Simulation summary

Q: What does r²SCAN give for RhTaO4 (space group I41md)?
A: The rms vibrational amplitude of rhodium in the c direction at 298 K is 0.050 Å, the rms thermal displacement of Rh atoms normal to the c axis at 298 K is 0.050 Å, the rms vibrational amplitude of tantalum in the c direction at 298 K is 0.059 Å, the rms thermal displacement of Ta atoms normal to the c axis at 298 K is 0.059 Å, the rms vibrational amplitude of oxygen in the c direction at 298 K is 0.064 Å and the rms thermal displacement of O atoms normal to the c axis at 298 K is 0.075 Å.

Task: estimate the HSE06+SOC result for negative charge carriers (e⁻) in ZnMoTeO$_6$ (space group P2$_1$2$_1$2).
Answer: (PF/τ)_max (300 K) 14 ×10¹⁰ W/(m K² s), (PF/τ)_max (600 K) 36 ×10¹⁰ W/(m K² s) and (PF/τ)_max (900 K) 47 ×10¹⁰ W/(m K² s)

Task: estimate the r²SCAN result for La$_2$O$_2$S (space group P6$_3$/mmc).
Answer: high-frequency edge of the phonon DOS 517 cm⁻¹, phonon band centre 234 cm⁻¹, first-moment Debye temperature 449 K, widest phononic band gap 0 cm⁻¹, zero-point energy 43.6 meV/atom and constant-volume specific heat capacity at 298 K 0.322 J/g·K

Task: estimate the HSE result for Ca$_2$Mo$_3$O$_8$ (space group P6$_3$mc).
Answer: electronic dielectric constant 4.51, RI 2.12, birefringence 0.515, normal-incidence reflectance below the band gap 0.129 and electronic polarisability 23.0 Å³ per formula unit

Task: estimate the r2SCAN+U+rVV10 result for NH$_4$V(NH$_3$)O(PO$_4$) (space group P2$_1$).
Answer: u$_{rms}$(H) along a at 298 K 0.182 Å, root-mean-square displacement of hydrogen atoms along b at 298 K 0.186 Å and rms vibrational amplitude of hydrogen in the c direction at 298 K 0.191 Å

Q: What does r2SCAN+rVV10 give for Mg2Al2Te2Se3 (space group P-3m1)?
A: The high-frequency edge of the phonon DOS is 469 cm⁻¹, the phonon band centre is 178 cm⁻¹, the first-moment Debye temperature is 342 K, the widest phononic band gap is 77 cm⁻¹, the zero-point energy is 33.1 meV/atom and the constant-volume specific heat capacity at 298 K is 0.349 J/g·K.

Task: estimate the r2SCAN+SOC result for p-type carriers in Mg$_2$ZnSe$_2$S (space group Cmc2$_1$).
Answer: thermoelectric power at 900 K and a carrier density of 1e+18 cm⁻³ 726 μV/K, thermoelectric power at 900 K and a carrier density of 1e+19 cm⁻³ 528 μV/K, thermoelectric power at 900 K and a carrier density of 1e+20 cm⁻³ 333 μV/K and thermoelectric power at 900 K and a carrier density of 1e+21 cm⁻³ 158 μV/K

Task: estimate the r2SCAN+U result for zinc-blende CoO (300 K).
Answer: phononic part of the thermal conductivity 75 W/(m K), isotopically pure lattice thermal conductivity 75 W/(m K), κ$_L$ at 100 nm grain size 31 W/(m K), lattice heat diffusivity 27 mm²/s, C$_V$ per unit volume 2.78 MJ/(m³ K) and anharmonic linewidth/frequency (heat-capacity-weighted, %) 0.44

Task: estimate the r²SCAN result for YSn$_2$ (space group Cmcm).
Answer: unscreened plasma energy ħω_pl 5.0 eV, square root of the mean-square Fermi velocity 0.81 ×10⁶ m/s, density of states at the Fermi level for both spins 0.39 per eV per atom, electron-phonon coupling strength 0.43, electron-phonon coupling parameter for transport 0.45 and energy below which phonons contribute 50% of the transport coupling constant λ$_{tr}$ 12 meV

Q: What does r2SCAN+U give for pyroxene NaGe$_2$VO$_6$ (300 K)?
A: The cubic force at classical thermal amplitudes (% of harmonic) is 16, the percentage contribution of four-phonon processes to the scattering of heat-carrying phonons is 11 and the tunnelling contribution as a percentage of thermal conductivity is 12.

Q: What does r2SCAN+rVV10 give for Ag3SbTe4 (space group Pmn21)?
A: The phonon free energy at 50 K is 15 meV/atom, the phonon free energy at 100 K is 5 meV/atom, the phonon free energy at 200 K is -29 meV/atom, the phonon free energy at 298 K is -76 meV/atom, the phonon free energy at 600 K is -262 meV/atom and the phonon free energy at 1000 K is -569 meV/atom.

Q: What does r²SCAN give for CuCoPtS4 (space group Imma)?
A: The one-dimensional rms displacement of Cu atoms at 298 K is 0.092 Å, the one-dimensional rms displacement of Co atoms at 298 K is 0.062 Å, the one-dimensional rms displacement of Pt atoms at 298 K is 0.058 Å and the one-dimensional rms displacement of S atoms at 298 K is 0.069 Å.

Task: estimate the r2SCAN+U result for TlCrP$_2$O$_7$ (space group P2$_1$/c).
Answer: one-dimensional rms displacement of Tl atoms at 0 K 0.043 Å, one-dimensional rms displacement of Cr atoms at 0 K 0.037 Å, one-dimensional rms displacement of P atoms at 0 K 0.039 Å and one-dimensional rms displacement of O atoms at 0 K 0.059 Å

Q: What does r²SCAN give for IrSiS (space group P2$_1$/c) (600 K)?
A: The ω at 50% κ$_{ph}$ accumulation (100 nm grains) is 85 cm⁻¹ and the ω at 90% κ$_{ph}$ accumulation (100 nm grains) is 137 cm⁻¹.

Task: estimate the r²SCAN result for Sm$_2$Pd$_2$In (space group P4/mbm).
Answer: a-axis resistivity at 300 K 40 uOhm cm and ρ$_c$(300 K) 38 uOhm cm

Task: estimate the HSE result for electrons in TmAgSi (space group P-62m).
Answer: thermoelectric power at 900 K and a carrier density of 1e+18 cm⁻³ -12 μV/K, thermoelectric power at 900 K and a carrier density of 1e+19 cm⁻³ -13 μV/K, thermoelectric power at 900 K and a carrier density of 1e+20 cm⁻³ -18 μV/K and thermoelectric power at 900 K and a carrier density of 1e+21 cm⁻³ -39 μV/K

Q: What does HSE06+SOC give for p-type carriers in In$_7$AlAs$_8$ (space group F$\bar{4}$3m)?
A: The peak thermoelectric power factor per relaxation time at 300 K for a thermopower magnitude of 100 μV/K or more is 6.0 ×10¹⁰ W/(m K² s) and the peak thermoelectric power factor per relaxation time at 600 K for a thermopower magnitude of 100 μV/K or more is 24 ×10¹⁰ W/(m K² s).

Q: What does r2SCAN+SOC give for electrons in AuAlS2 (space group R-3m)?
A: The thermoelectric power at 600 K and a carrier density of 1e+18 cm⁻³ is -546 μV/K, the thermoelectric power at 600 K and a carrier density of 1e+19 cm⁻³ is -349 μV/K, the thermoelectric power at 600 K and a carrier density of 1e+20 cm⁻³ is -164 μV/K and the thermoelectric power at 600 K and a carrier density of 1e+21 cm⁻³ is -48 μV/K.

Task: estimate the HSE06+SOC result for negative charge carriers (e⁻) in MgHg$_2$Se$_3$ (space group Imm2).
Answer: thermoelectric power at 600 K and a carrier density of 1e+18 cm⁻³ -285 μV/K and thermoelectric power at 600 K and a carrier density of 1e+19 cm⁻³ -120 μV/K

Task: estimate the r2SCAN+SOC result for negative charge carriers (e⁻) in CuPtPS$_2$ (space group Cmc2$_1$) (remark: The undoped crystal's own electrons and holes change the coefficient by 10 μV/K or more up to 10¹⁹ per cm³ at 300 K, up to 10²⁰ at 600 K and up to 10²⁰ at 900 K, and the second set's often at heavier doping and lower temperature too. Those values hang on the gap, and on giving electrons and holes the same relaxation time. r2SCAN usually makes a gap too narrow. HSE06 gives these bands a gap of 0.71 eV).
Answer: peak thermoelectric power factor per relaxation time at 300 K for a thermopower magnitude of 100 μV/K or more 19 ×10¹⁰ W/(m K² s)

Q: What does r²SCAN give for GeAs2O7 (space group P-1)?
A: The frequency of the highest polar LO mode is 983 cm⁻¹.

Q: What does HSE06+SOC give for holes in BaTiO3 (space group C2221)?
A: The (PF/τ)_max (300 K) is 7.9 ×10¹⁰ W/(m K² s), the (PF/τ)_max (600 K) is 20 ×10¹⁰ W/(m K² s) and the (PF/τ)_max (900 K) is 27 ×10¹⁰ W/(m K² s).

Q: What does r2SCAN+rVV10 give for Ba$_3$Sb$_2$S$_7$ (space group C2/c) (300 K)?
A: The lattice contribution to the thermal conductivity parallel to a is 1.1 W/(m K), the lattice thermal conductivity κ$_l$ in the b direction is 1.1 W/(m K) and the κ$_L$ along c is 1.1 W/(m K).

Task: estimate the HSE06+SOC result for electrons in SrCuScSe3 (space group P21/m).
Answer: (PF/τ)_max (300 K) 6.9 ×10¹⁰ W/(m K² s), (PF/τ)_max (600 K) 13 ×10¹⁰ W/(m K² s) and (PF/τ)_max (900 K) 19 ×10¹⁰ W/(m K² s)